Computed values

compound  symmetry  case  method  remark  result
Al3BSb4  R3m, rhombohedral  -  r2SCAN  -  density ρ 4.496 g/cm³; mean distance to the closest neighbouring atom 2.527 Å; unit-cell edge length a 4.212 Å; unit-cell parameter c 41.74 Å; first-shell ⟨d⟩ at the Sb site 2.585 Å
Sr2CuInO3Se  P4/nmm, tetragonal  same cell size and shape as Sr2CuInO3S  MACE-MPA-0 (machine-learned potential)  without LO-TO splitting  ω_max(Γ) 615 cm⁻¹